{"formula": "full-Heusler Co2FeSn", "xc": "HSE", "bulk elastic modulus [GPa]": 155}
{"formula": "magnesium cadmium oxide (MgCdO2)", "sg": "#122", "xc": "MACE-MPA-0 (machine-learned potential)", "bulk elastic modulus [GPa]": 97}
{"formula": "Mn2GaC MAX phase", "xc": "HSE", "bulk elastic modulus [GPa]": 86}
{"formula": "Pt6GaSb", "sg": "Fm-3m", "xc": "GGA-PBEsol", "bulk elastic modulus [GPa]": 234}
{"formula": "Zr2ScFe3Pt6", "sg": "C2/m", "xc": "PET-OMat-S (machine-learned potential)", "bulk elastic modulus [GPa]": 149}
{"formula": "lithium barium titanium oxide (Li2BaTiO4)", "sg": "#121", "xc": "PBEsol+U", "bulk elastic modulus [GPa]": 80}
{"formula": "magnesium zinc germanide (MgZnGe)", "sg": "#216", "xc": "GGA-PBEsol", "bulk elastic modulus [GPa]": 62}
{"formula": "tantalum chromium nitride (TaCr2N)", "sg": "#65", "xc": "MACE-MPA-0 (machine-learned potential)", "bulk elastic modulus [GPa]": 199}
{"formula": "Cu2CdSiSTe3", "sg": "#8", "xc": "SevenNet-0 (machine-learned potential)", "bulk elastic modulus [GPa]": 46}
{"formula": "SrYAuSTe2", "sg": "#63", "xc": "PET-OMAD-S+D3(BJ) (machine-learned potential)", "bulk elastic modulus [GPa]": 57}
{"formula": "Al-Cu-Ni compound Al6CuNi5", "sg": "#71", "xc": "GGA-PBEsol", "bulk elastic modulus [GPa]": 140}
{"formula": "Zn4SnSiO8", "sg": "#216", "xc": "GGA-PBEsol", "bulk elastic modulus [GPa]": 176}
{"formula": "Rh-Ag-Cu compound RhAgCu2", "sg": "#25", "xc": "PET-OMAD-S (machine-learned potential)", "bulk elastic modulus [GPa]": 166}
{"formula": "Sr-Mg-Zn-Al compound SrMgZnAl2", "sg": "#44", "xc": "GGA-PBEsol", "bulk elastic modulus [GPa]": 51}
{"formula": "tungsten aluminum oxide (WAlO4)", "sg": "#12", "xc": "GGA-PBEsol", "bulk elastic modulus [GPa]": 256}
{"formula": "gallium aluminum sulfide (GaAlS3)", "sg": "#155", "xc": "PET-OMAD-S (machine-learned potential)", "bulk elastic modulus [GPa]": 95}
{"formula": "Nb-Pt compound NbPt3", "sg": "#123", "xc": "GGA-PBEsol", "bulk elastic modulus [GPa]": 265}
{"formula": "BaMg5P4", "sg": "P-3m1", "xc": "GGA-PBEsol", "bulk elastic modulus [GPa]": 59}
{"formula": "calcium tin oxide (Ca6Sn2O)", "sg": "#225", "xc": "GGA-PBEsol", "bulk elastic modulus [GPa]": 44}
{"formula": "Au-Rh compound AuRh3", "sg": "#187", "xc": "GGA-PBEsol", "bulk elastic modulus [GPa]": 248}
{"formula": "magnesium copper indium sulfide (MgCuInS3)", "sg": "#8", "xc": "MACE-MPA-0 (machine-learned potential)", "bulk elastic modulus [GPa]": 59}
{"formula": "Mn-Ni compound MnNi5", "sg": "#187", "xc": "PET-OMat-S (machine-learned potential)", "bulk elastic modulus [GPa]": 194}
{"formula": "aluminum tin oxide (Al2Sn4O11)", "sg": "#2", "xc": "SevenNet-l3i5+D3(BJ) (machine-learned potential)", "bulk elastic modulus [GPa]": 131}
{"formula": "Al4GaP3Se3", "sg": "#25", "xc": "MACE-MPA-0 (machine-learned potential)", "bulk elastic modulus [GPa]": 56}